Computed values

r²SCAN predicts that a (110)-cut slab of V2Ga (about 11 Å thick, with Al for the outermost Ga) has a net moment of 0.39 μB/atom.

r²SCAN predicts that NpCuPO(100) surface (P4/nmm, #129) (3.7 Å film) has a net moment of 0.94 μB/atom.

In the lab, CrFe2Ga (L2_1, Fm-3m) shows a saturation moment per atom of 0.65 μB. TPSS gives CrFe2Ga (F-43m, #216) (remark: doubtful) a net moment of 0.50 μB/atom.

MS-B86bl predicts that FeCo3Ge(001) surface (Cmcm, #63) (5.9 Å film) has a net moment of 1.54 μB/atom.

GGA-PBEsol predicts that a (101)-cut slab of samarium vanadate (SmVO4) (about 9 Å thick, with S for the outermost O) has a net moment of 0.83 μB/atom.

optPBE-vdW predicts that GdPdSb2(101) surface (P4/nmm, #129) (8.0 Å film) has a net moment of 1.74 μB/atom.

HISS gives HfRuFeGa (F-43m, #216) a net moment of 0.23 μB/atom.

HSE12 gives the (100) surface of HfMoO4 (Cmmm) (10.0 Å film) a net moment of 0.33 μB/atom.